InGaZnO4 in a low-density amorphous state at 5.24 g/cm³, O atom (bonded to 2 Ga and 1 Zn at 1.83 to 1.96 Å), defect-free, melt-quenched sample 1 by HSE06 on r2SCAN geometries (remark: such values missed their lab check; a learned potential made the glass) → quadrupole coupling C_Q of ¹⁷O 5.33 MHz
elementary step CH3C(CH3)CH3* + * → CH3C(CH2)CH3* + H* on Ru(10-15) by harmonic transition-state theory on RPBE//rev-vdW-DF2 → log10 of the forward rate constant in s⁻¹ (200 °C) 13.0, log10 of the forward rate constant in s⁻¹ (300 °C) 13.1, log10 of the forward rate constant in s⁻¹ (400 °C) 13.1, log10 of the backward rate constant in s⁻¹ (300 °C, per site at unit coverages) 5.7
H/Si(100)-(2×1) at 1 ML coverage (one H on each dimerized Si), band of the symmetric C-H stretch of CH3 bonded to Al (2 modes per cell) at the reacting site after the step Si-H* + AlMe3 → Si-AlMe2* + CH4, lateral cell size 1.2 nm² by r2SCAN+rVV10 (remark: the product may have lower forms) → harmonic wavenumber (intensity-weighted mean) 2992 cm-1, anharmonic wavenumber (Morse estimate) 2863 cm-1, harmonic wavenumber with D in place of H 2150 cm-1
SiO2 (amorphous, Si-CH3 coverage 4.1 nm⁻²), etch step (*O)3Si(CH3) + H2O(g) → (*O)3Si(OH) + CH4(g) (H2O replacing CH3), Si site with initial Si-O bond lengths of 1.62, 1.64 and 1.67 Å and Si-C of 1.85 Å, cleavage of the 1.85 Å bond, 1.45 nm² surface cell by r2SCAN+rVV10 (remark: one patch of a glass that a learned potential made; one site of one small amorphous model; charges from the smooth valence density) → Bader charge of the reacting Si atom at the transition state 3.15 e, Bader charge of the reacting C atom at the transition state -0.57 e, Bader charge of the reacting O atom at the transition state -1.35 e, Bader charge of the reacting H atom at the transition state 0.47 e
amorphous HfO2 with 6.7 OH per 100 Å² of surface, tetrakis(dimethylamido)hafnium adsorbed on a full inhibitor layer of aniline (bound by aniline + OH* → C6H6N* + H2O; 4.2 per nm²), lateral cell area: 1.19 nm² by r2SCAN+rVV10 (remark: one patch of a glass that a learned potential made) → shortest distance from the molecule's Hf to an inhibitor's H 3.04 Å, height of the precursor's Hf above the undisturbed layer's top heavy atom 1.4 Å, net Bader charge of the adsorbed molecule 0.01 e
bare Mo(110), Mo(CO)6 adsorbed on a full inhibitor layer of benzotriazole (bound by benzotriazole → C6H5N3*; 2.0 per nm²), 1.54 nm² cell by r2SCAN+rVV10 → shortest distance from the molecule's O to an inhibitor's H 2.38 Å, height of the precursor's Mo above the undisturbed layer's top heavy atom 3.5 Å, net Bader charge of the adsorbed molecule -0.06 e
Si3N4 (amorphous, 4.3 F and 4.3 NH per nm² of surface), reaction N-H* + SiMe3(NMe2) → N-SiMe3* + HNMe2 (SiMe3(NMe2) = (dimethylamino)trimethylsilane), supercell area 1.16 nm², p_gas = 10 Pa by transition-state theory on optB88-vdW//r2SCAN+rVV10 (remark: not checked against measurements; its edge-sharing tetrahedra may be unusually reactive; one patch of a glass that a learned potential made; the slab has a lower form) → Arrhenius activation energy of desorption of the gaseous product (250 °C) 0.44 eV, log10 of the rate constant of desorption of the gaseous product in s⁻¹ (250 °C) 11.7